Computed values

Formula, Symmetry, Theory, Computed band gap [eV]
rhombohedral ScYAsTe, R3m, HSE06 hybrid DFT, 0.0